| compound | functional | result |
|---|---|---|
| 3-fold VO beside the dopant in Sn-doped polar HfO2 with Δμ(O) = −3 eV | VASP (HSE06 single points, Freysoldt) | first-electron thermal trap depth below the CBM 3.30 eV; optical detrapping energy of the first captured electron 4.88 eV; effective Hubbard U of the defect -0.258 eV; Eb 0.129 eV |
| fourfold vacancy beside Ta and Mg in Y2O3 at Δμ(O) = −2 eV | HSE06 | first-electron thermal trap depth below the CBM 2.57 eV; first-electron lattice relaxation energy E_rel 1.24 eV; effective Hubbard U of the defect 0.549 eV; Eb 0.868 eV |